First-principles data

When PI3 (P63) is measured, the static permittivity is 3.66 (293 K, at 375 MHz).
Q: What does r2SCAN+rVV10 give for phosphorus triiodide (space group P63)?
A: The static dielectric constant is 6.1.

Task: estimate the r²SCAN result for La17Sc15O48 (space group P-1).
Answer: static dielectric constant 33.6

In the lab, PbI2 (P-3m1) shows a static permittivity of 20.8 (at 0.5-1 MHz).
Task: estimate the r2SCAN+rVV10 result for 6H-lead iodide (space group P3m1).
Answer: static dielectric constant 16.4

Q: What does r2SCAN+rVV10 give for LuTeI (space group Pmmn)?
A: The static dielectric constant is 11.5.

Task: estimate the r2SCAN+rVV10 result for NaPa3O8 (space group I4/mmm).
Answer: static dielectric constant 24.5

Task: estimate the r²SCAN result for AgCsO (space group I4/mmm).
Answer: static dielectric constant 7.0

Task: estimate the r2SCAN+rVV10 result for SrBa2Br6 (space group I4/mmm).
Answer: static dielectric constant 7.4

Experimentally, Li2MoO4 (R-3) has a static permittivity of 5.5 (ceramic, microwave frequency, sintered at 540 C).
Q: What does r²SCAN give for Li2MoO4 (space group I-42m)?
A: The static dielectric constant is 5.2.

Task: estimate the r²SCAN result for LaKSiS4 (space group P21).
Answer: static dielectric constant 10.5

Q: What does r²SCAN give for scheelite-type LuVO4 (space group I41/a)?
A: The static dielectric constant is 15.9.

Q: What does r²SCAN give for Y2Ti3MoO12 (space group P21/c)?
A: The static dielectric constant is 76.3.

When MoSe2 (2H, P63/mmc) is measured, the static permittivity is 17.8 (in the basal plane, infrared reflectivity).
Q: What does HSE06+D3 give for molybdenum diselenide (space group R3m)?
A: The static dielectric constant is 13.9.

Task: estimate the r²SCAN result for NaLiMoO4 (space group Imma).
Answer: static dielectric constant 18.2

Task: estimate the r2SCAN+rVV10 result for wurtzite magnesium selenide (space group P63mc).
Answer: static dielectric constant 6.7

Task: estimate the r²SCAN result for Sc2BaSi3O10 (space group P21/m).
Answer: static dielectric constant 10.2

Q: What does r2SCAN+rVV10 give for Ba2SeCl2 (space group I4/mmm)?
A: The static dielectric constant is 18.8.